formula, symmetry, experiment, theory, cell length a [Å], lattice parameter b [Å], c-axis length [Å], density [g/cc], mean nearest-neighbor separation [Å], avg. distance from S to its 2 NNs [Å]
monoclinic S, C2, "S (rhombic α, Fddd): density 2.07 g/cm³ (293 K)", PBE+D3(BJ), 7.498, 4.326, 4.411, 2.233, 2.077, 2.077